First-principles data

PBEsol run on MgAl2Se3S [Cm] finished: energy of formation = -0.99 eV per atom
r2SCAN run on silver metaborate (AgBO2) [I-42d] finished: energy of formation = -1.58 eV per atom
vdW-DF-cx run on Rh2Ni [Immm] finished: energy of formation = 0.04 eV per atom
r2SCAN run on NbTiSi2 [Amm2] finished: energy of formation = -0.72 eV per atom
PET-OMat-S (machine-learned potential) run on MgPd3Co2 [P-3m1] finished: energy of formation = -0.11 eV per atom
PET-OMat-S (machine-learned potential) run on LaScNi4In2 [P-6m2] finished: energy of formation = -0.38 eV per atom
HSE06+D3(BJ) run on ordered AuPSe0.5S1.5 [Cm] (remark: doubtful: it includes the strain energy of another functional's geometry) finished: energy of formation = -0.11 eV per atom
PET-OMAD-S+D3(BJ) (machine-learned potential) run on Sc2InAl3N6 [P-3m1] finished: energy of formation = -1.40 eV per atom
MS-B86bl run on RuCuTi2 [Fm-3m] finished: energy of formation = -0.41 eV per atom
r2SCAN run on Cu6Ge2S [P-62m] finished: energy of formation = 0.12 eV per atom
SCAN+rVV10 run on RbKMgH4 [I4mm] finished: energy of formation = -0.36 eV per atom
r2SCAN run on ScB3N4 [Pm] finished: energy of formation = -1.08 eV per atom
SevenNet-l3i5 (machine-learned potential) run on CaPbHfZrO6 [Cm] finished: energy of formation = -2.90 eV per atom
LDA run on MnFeAl2 [P4/mmm] (remark: doubtful: it includes the strain energy of another functional's geometry) finished: energy of formation = -0.30 eV per atom
PET-OMAD-S (machine-learned potential) run on SrPtPdGa2 [I-4m2] (remark: doubtful: it relaxed to a cell whose proportions differ from the given one's by over 8%) finished: energy of formation = -0.75 eV per atom
SevenNet-l3i5 (machine-learned potential) run on SrCuFeB2 [I-4m2] finished: energy of formation = 0.04 eV per atom